First-principles data

- tetragonal BaYFe₄O₇ (I4̄): DFT (r2SCAN) net magnetization 1.31 μB per atom